First-principles data

Crystal & Symmetry & Case & Functional & Remark & Result \\
\hline
TiN (titanium(III) nitride) & Fm-3m & Ni solute, rich limits from the elemental reference phases or the onset of spontaneous vacancy formation, neglecting secondary compound phases & RPBE on r²SCAN geometries & the same calculation in r2SCAN missed its lab check & equilibrium activation energy for diffusion by the N vacancy mechanism, relative to its most stable site (Ti-rich limit) 2.42 eV; Q (V_N mechanism, equilibrium, N-rich, from the most stable site) 6.90 eV \\
NbN (niobium(III) nitride) & P-6m2 & Al solute, rich limits from the elemental reference phases or the onset of spontaneous vacancy formation, neglecting secondary compound phases & PBEsol on r²SCAN geometries & the same calculation in r2SCAN missed its lab check; this route is in doubt & equilibrium activation energy for diffusion by the N vacancy mechanism, relative to its most stable site (Nb-rich limit) 8.31 eV; Q (V_N mechanism, equilibrium, N-rich, from the most stable site) 16.29 eV \\
ZrN (zirconium(III) nitride) & Fm-3m & Zn solute, rich limits from the elemental reference phases or the onset of spontaneous vacancy formation, neglecting secondary compound phases & optB86b-vdW on r²SCAN geometries & the same calculation in r2SCAN missed its lab check & equilibrium activation energy for diffusion by the N vacancy mechanism, relative to its most stable site (Zr-rich limit) 2.93 eV; Q (V_N mechanism, equilibrium, N-rich, from the most stable site) 10.95 eV \\